Calculations on O-site C complexed with O-site F in monoclinic hafnium oxide [P2_1/c] (lowest-energy configuration for each charge state) with DD-r2SCAN (remark: not checked against measurements) yield a lowest principal elastic dipole moment at charge -1 and E_F = E_v (positive sign: defect expands the lattice) of 6.0 eV, an elastic dipole P_mid (intermediate eigenvalue, positive for outward expansion of the crystal), charge -1, E_F = VBM of 8.5 eV and a largest elastic dipole eigenvalue at charge -1, Fermi energy at the valence-band maximum (positive if the lattice expands) of 14.4 eV.
Calculations on the N interstitial in 4H-silicon carbide (lowest-energy configuration for each charge state) with DD-r2SCAN (remark: not checked against measurements) yield a lowest eigenvalue of the elastic dipole tensor in charge state 0 (positive for lattice expansion) of 8.8 eV, an intermediate principal elastic dipole component, charge 0 (sign convention: positive = expansive) of 8.8 eV and a largest eigenvalue of the defect force-dipole tensor at charge 0 (positive when the defect expands the lattice) of 32.3 eV.
Calculations on Sr on Ga's site in wurtzite GaN [P63mc] (in its lowest form at each charge) with r2SCAN (remark: not checked against measurements) yield a lowest eigenvalue of the elastic dipole tensor in charge state 0 (positive for lattice expansion) of 16.1 eV, an intermediate principal elastic dipole component, charge 0 (sign convention: positive = expansive) of 19.1 eV and a largest eigenvalue of the defect force-dipole tensor at charge 0 (positive when the defect expands the lattice) of 21.3 eV.
Calculations on an aluminum–oxygen divacancy in θ-alumina (lowest-energy configuration for each charge state) with DD-r2SCAN (remark: not checked against measurements) yield a lowest principal elastic dipole moment at charge -1 and E_F = E_v (positive sign: defect expands the lattice) of -17.0 eV, an elastic dipole P_mid (intermediate eigenvalue, positive for outward expansion of the crystal), charge -1, E_F = VBM of -0.6 eV and a largest elastic dipole eigenvalue at charge -1, Fermi energy at the valence-band maximum (positive if the lattice expands) of 6.7 eV.
Calculations on Al-site B complexed with the Al vacancy in aluminum nitride (lowest-energy configuration for each charge state) with DD-r2SCAN (remark: not checked against measurements) yield a lowest principal elastic dipole moment at charge -2 and E_F = E_v (positive sign: defect expands the lattice) of -20.4 eV, an elastic dipole P_mid (intermediate eigenvalue, positive for outward expansion of the crystal), charge -2, E_F = VBM of 0.2 eV and a largest elastic dipole eigenvalue at charge -2, Fermi energy at the valence-band maximum (positive if the lattice expands) of 5.0 eV.